DFT results

Compound; Space group; Case; Functional; Cell volume per atom [A^3/atom]
HgZn3S3Se; R3m; -; HSE06; 22
Ti3Ru; Immm; +2% biaxial strain in the (001) plane; HSE06; 16